Simulation summary

Calculations on Sn2Pb2SeS3 (space group P4/mmm) with PET-MAD-S 1.6 (machine-learned potential) (remark: doubtful: the cell and its end members may not have kept one structure) yield a mixing enthalpy with respect to Pm-3m Pb4SeS3 and Pm-3m Sn4SeS3 of 10.05 meV per atom.